DFT results

We ran HSE06 on r²SCAN geometries on an In atom (neighbours O at 2.09, 2.10, 2.15, 2.28, 2.34 and 2.40 Å; nearest metal Zn at 3.17 Å; 2.78 Å from the defect) at interstitial H (charge +1; as a hydroxyl; nearest metals Zn at 2.5 Å, Zn at 2.5 Å, In at 2.8 Å, In at 2.8 Å and Ga at 2.9 Å) in amorphous InGaZnO4 of low density (5.24 g/cm³) (remark: such values missed their lab check, which had only other elements; a learned potential made the glass; includes a lasting rearrangement of the glass) and found that its ¹¹⁵In NQCC (C_Q) is -254 MHz and its η (EFG) is 0.87.